Calculated properties

## TiNi2Te3 (P21/m), neutral Ti-on-Te antisite (next to 2 Ni and 2 Ti), 24-atom cell, from the pure elements
rVV10 results
defect formation enthalpy ΔH_f: 2.5 eV

## Co2Al5 (P63/mmc), Ir substituting for Co (12-fold site), 1 in 8
DFT-LDA results
remark: doubtful: it includes the strain energy of another functional's geometry
substitutional energy: -0.9 eV